Computed values

Formula; Case; Functional; Remark; Reaction energy ΔE for taking up the ligand [eV]
a-HfO2 with 6.7 F/nm²; reaction HfCl* + F* + SiCl4(g) → HfCl2* + SiFCl3(g) at a top Hf atom (originally bonded to 5 F and 1 O), lateral cell area of 1.19 nm²; r²SCAN+rVV10; "not checked against measurements; a state may be metastable; one patch of a glass that a learned potential made; the surface is metastable, as it has a lower form"; -0.29
glassy AlF3; reaction Al(C2H5)2* + F* + Zn(C2H5)2(g) → Al(C2H5)3* + ZnF(C2H5)(g) at a top Al atom (originally bonded to 5 F), lateral cell area of 1.39 nm²; HSE06-D3(BJ)//r²SCAN+rVV10; "not checked against measurements; a state may be metastable; one site of one small amorphous model"; 1.78
ScF3(100) at its sixfold site; reaction Sc(acac)2* + F* + Sn(acac)2(g) → Sc(acac)3* + SnF(acac)(g) at a top Sc atom (originally bonded to 6 F), 1.62 nm² cell; ωB97M-V//r²SCAN+rVV10; "not checked against measurements; a state may be metastable; crowded by its periodic images"; 0.82
a-Al2O3 with 7.2 F/nm²; reaction Al(CH3)* + F* + Al(CH3)3(g) → Al(CH3)2* + AlF(CH3)2(g) at a top Al atom (originally bonded to 2 O and 2 F), lateral cell area of 1.11 nm²; r²SCAN+rVV10; "not checked against measurements; a state may be metastable; one patch of a glass that a learned potential made; the surface is metastable, as it has a lower form"; 0.32
MgCl2(10-14) surface; reaction MgI* + Cl* + HI(g) → MgI2* + HCl(g) at a top Mg atom (originally bonded to 5 Cl), lateral cell area of 1.56 nm²; HSE06-D3(BJ)//r²SCAN+rVV10; not checked against measurements; -0.02
bare (10-10) face of hexagonal wurtzite ZnO; reaction ZnCl2* + CH3CN(g) → ZnCl2(CH3CN)* at a top Zn atom (originally bonded to 3 O), lateral cell area of 1.34 nm²; RPBE//r²SCAN+rVV10; "not checked against measurements; a state may be metastable"; -0.41
HfF4(100) plus one HfF4 unit; reaction Hf* + F* + C2H6(g) → Hf(C2H5)* + HF(g) at the added Hf atom (originally bonded to 6 F), lateral cell area of 1.52 nm²; r²SCAN+rVV10; not checked against measurements; 2.39
GaF3(01-12) at its fivefold site; reaction Ga* + F* + Al(CH3)3(g) → Ga(CH3)* + AlF(CH3)2(g) at a top Ga atom (originally bonded to 5 F), 2.01 nm² cell; r²SCAN+rVV10; "not checked against measurements; a state may be metastable"; -0.59